DFT results

* Cs3Rb3Au4I2 [C2/m]: r²SCAN (remark: doubtful) hole effective mass (harmonic mean over directions) 1.728 mₑ
* rhombohedral calcium gallium bismuth oxide CaGa2Bi2O7 [R32, no. 155]: r2SCAN+D3(BJ) (remark: doubtful) hole effective mass (harmonic mean over directions) 2.897 mₑ
* tetragonal barium ruthenium iridium germanide BaRuIrGe2 [I-4m2, no. 119]: SevenNet-0 (machine-learned potential) lowest optical-branch frequency at the BZ center (negative for an imaginary mode) 50.80 cm-1
* hexagonal C2 Ga1 P1 Ti4 [P-6m2, no. 187]: GGA-PBEsol room-temperature resistivity 24.2 μΩ cm
* orthorhombic Al3 Ga1 P3 Sb1 [Amm2, no. 38]: HSE E_f -0.50 eV/atom
* rhombohedral ordered Sr0.5Ca0.5Br [R-3m, no. 166], +1.5% [1-100] uniaxial strain: HSE (remark: without LO-TO splitting) maximum zone-center phonon frequency (no LO-TO splitting) 147 cm-1
* trigonal Mg1 O6 Se1 Sn1 [P312, no. 149]: HSE calculated electronic band gap 3.70 eV
* tetragonal lanthanum iron germanide LaFe2Ge2 [I4/mmm, no. 139]: HSE lowest optical-branch frequency at the BZ center (negative for an imaginary mode) 105.8 cm-1
* cubic intermetallic Cr2Pt [Fd-3m, no. 227]: DFT-LDA bulk modulus B 304 GPa
* orthorhombic Ge2 Pb1 Si5 [Pmm2, no. 25]: HSE S-wave velocity of the polycrystalline material 3.489 km/s, Debye temperature from elastic constants 405.2 K
* triclinic Ag1 Br3 Cl1 Cs1 Cu1 Tl1 [P1, no. 1]: GGA-PBEsol average electron effective mass 1.80 mₑ
* orthorhombic ordered Cs0.5Na0.5S [Imm2, no. 44]: GAM hole effective mass (harmonic mean over directions) 2.240 mₑ